Computed values

Within hybrid DFT (HSE06), a (010) slab of Be1 Cd1 Hg1 Te3 (Cm) (6.5 Å film) is found to have an ionization energy of 5.6 eV.
A (110) slab of Ir4 Ti4 Zr5 (I4/m) (14.9 Å film) was studied in DFT (r2SCAN), where its average nearest-neighbor distance equals 2.634 Å, its height difference between the highest and lowest nuclei in the film equals 14.32 Å and its min. internuclear distance equals 2.524 Å.
Chromium replacing manganese (Cr(Mn)) (site 1 of 3) in Li7 Mn5 O12 (P2/m) (1 in 10) was studied in DFT (PBEsol), where its cell parameter a equals 4.882 Å, its unit-cell edge length b equals 8.455 Å, its lattice constant c equals 5.008 Å, its average distance from the dopant site to its 6 nearest neighbors equals 1.970 Å and its per-atom volume change ΔV/V0 equals 0.687 %.
Ag2 Au1 Mg3 (P4/mmm) was studied in DFT (PBEsol), where its mean density of states in a window of roughly ±0.2 eV centred on EF equals 0.290 states/eV per atom, its VRH shear modulus G equals 35.35 GPa, its VRH-averaged elastic modulus E equals 92.23 GPa, its C11 equals 100.3 GPa, its C12 equals 61.77 GPa and its C13 equals 71.63 GPa.
Nb2Sn3S10 (C2/m) was studied in rVV10, where its lowest optical phonon frequency at Γ (imaginary shown as negative) equals -89.46 cm⁻¹.
Within DFT (r2SCAN), indium replacing germanium (In(Ge)) in Ge3 Hf3 Zr2 (P63/mcm) (1 in 12) is found to have a substitution energy E_sub of 1.6 eV.
Within r2SCAN+D3(BJ)-ATM+SOC, a (100) slab of Hg2 S4 Se1 Zn3 (I-4m2) (3.9 Å film) (remark: doubtful: it includes the strain energy of another functional's geometry) is found to have a surface energy γ of 0.4 J/m^2.
Within hybrid DFT (HSE06), zinc replacing palladium (Zn(Pd)) (site 1 of 2) in D022 TaPd3 (I4/mmm) (1 in 27) is found to have a mean density of states in a window of roughly ±0.4 eV centred on EF of 0.276 states/eV per atom.
A neutral Sr interstitial in Sr3MgAg8 (Cm) (36-atom cell) was studied in DFT (r2SCAN) (remark: doubtful: a label or description may not fit the structure that was computed), where its mean density of states in a window of roughly ±0.4 eV centred on EF equals 0.467 states/eV per atom.
Within EAM (force field), Al4 Co3 Pt1 (Im-3m) is found to have a mean atomic volume of 13 A^3/atom.
Within DFT (PBEsol), Cr3Si-type Mo3Pt is found to have a mean density of states in a window of roughly ±0.4 eV centred on EF of 1.004 states/eV per atom.
Within r2SCAN+rVV10, a neutral Te vacancy in CsAuTe2Se (C2/c) (40-atom cell, from the pure elements) is found to have a defect formation enthalpy ΔHf of 0.4 eV.
Within HSE12s, the (10-10) surface of Al5Si (P-62m) (12.7 Å film) (remark: doubtful: it includes the strain energy of another functional's geometry) is found to have a surface energy γ of 1.0 J/m^2.
Co1 Ga1 Sn1 (Ima2) was studied in PET-OMat-S (machine-learned potential), where its incompressibility equals 101 GPa.
Within DFT (r2SCAN), Zn substituting for Al (next to 6 Al, 2 Cu and 4 Mo) in Mo4NiCuAl10 (Pmmm) (1 in 20) is found to have a substitution energy E_sub of 0.7 eV.
A (010) slab of Cu1 Ni3 Sb1 Sn2 (Cm) (9.9 Å film) was studied in BEEF-vdW, where its mean density of states in a window of roughly ±0.2 eV centred on EF equals 0.604 states/eV per atom.
HfZr2TiN4 (P-6m2) was studied in DFT (PBEsol), where its mean atomic volume equals 11 A^3/atom.
Within r2SCAN+SOC, Ta substituting for Mo in NbMoSi2C4 (P3m1) (1 in 4) is found to have a substitution energy E_sub of -1.2 eV.
A (11-20) slab of Ba1 Ca2 Ga2 Zn2 (R-3m) (4.5 Å film) was studied in DFT (PBEsol), where its mean density of states in a window of roughly ±0.2 eV centred on EF equals 0.686 states/eV per atom.
Within DFT (r2SCAN), chromium replacing tungsten (Cr(W)) in O6 Rh2 W1 (P42/mnm) (1 in 4) is found to have a mean density of states in a window of roughly ±0.4 eV centred on EF of 0.251 states/eV per atom, a net spin magnetization integrated over the cell of 0.004 Bohr magnetons and a maximum local spin moment of 2.039 Bohr magnetons.
Within hybrid DFT (HSE06), a (10-10) slab of Ga1 Ni1 Rh2 Sc4 (R-3m) (5.2 Å film) (remark: doubtful: it includes the strain energy of another functional's geometry) is found to have a surface energy γ of 1.6 J/m^2.
A (100) film of YZnSn2 (about 9 Å thick, with Si for the outermost Sn) was studied in HISS, where its calculated Eg equals 0.0 eV.
A neutral titanium-on-tantalum antisite (Ti(Ta)) in Ag3 Al6 Ta1 Ti2 (I4mm) (48-atom cell) was studied in DFT (r2SCAN), where its mean radial displacement of the defect's first coordination shell (positive outward) equals -0.003 Å and its largest displacement magnitude among host-lattice atoms equals 0.033 Å.
Within PET-MAD-S 1.6 (machine-learned potential), a neutral C-on-N antisite in NbMoCN (P-6m2) (32-atom cell, from the pure elements) is found to have a defect formation enthalpy ΔHf of 1.2 eV.